Computed values

Cr2NiP (space group I-4) by GGA-PBE -> energy of formation -0.4 eV per atom
titanium aluminide (TiAl) (space group Pmm2) by PET-OMat-S (machine-learned potential) -> energy of formation -0.2 eV per atom [experimental value: TiAl (P4/mmm): formation enthalpy = -72.4 kJ/mol, or -0.37519 eV/atom (from fcc Al and alpha-Ti)]
6H-silicon carbide, initialized in the P63mc phase by r²SCAN (remark: doubtful: it includes the strain energy of another functional's geometry) -> energy of formation -0.4 eV per atom [experimental value: formation enthalpy = -65.2 kJ/mol (6H, 298 K)]
Sn2GeSi5 (space group P-42m) by SevenNet-0 (machine-learned potential) -> energy of formation 0.1 eV per atom
SrMgI4 (space group R-3m) by LDA (remark: doubtful: it includes the strain energy of another functional's geometry) -> energy of formation -1.5 eV per atom
CdHgS2 (space group R3m) by r²SCAN -> energy of formation -0.5 eV per atom
manganese phosphide (MnP) (space group P63/mmc) by SevenNet-0 (machine-learned potential) -> energy of formation -0.5 eV per atom [experimental value: MnP (phase not stated): formation enthalpy = -96.2 kJ/mol (298 K, relative to red phosphorus)]
Al4N3As (space group P3m1) by r²SCAN+D3(BJ) (remark: doubtful: the cell may not be fully relaxed) -> energy of formation -0.8 eV per atom
double perovskite MgBa2TeO6 by GGA-PBE -> energy of formation -2.3 eV per atom
Mn2GeB (space group Pmn21) by MACE-MPA-0 (machine-learned potential) -> energy of formation -0.1 eV per atom
InAlN2 (space group Pna21) by PET-OMAD-S+D3(BJ) (machine-learned potential) -> energy of formation -0.8 eV per atom
GeSSe (space group Pc) by PBE+D3(BJ) (remark: doubtful: it includes the strain energy of another functional's geometry) -> energy of formation -0.3 eV per atom
TiReS2Se2 (space group Pm) by GGA-PBE (remark: doubtful: it includes the strain energy of another functional's geometry) -> energy of formation -0.6 eV per atom
Hf2TiNbN4 (space group Pmmm) by LAK (remark: doubtful: it includes the strain energy of another functional's geometry) -> energy of formation -1.6 eV per atom
copper antimony ditelluride (CuSbTe2) (space group R-3m) by WC -> energy of formation 0.0 eV per atom
TaNbN2 (space group Imm2) by SevenNet-l3i5 (machine-learned potential) -> energy of formation -1.0 eV per atom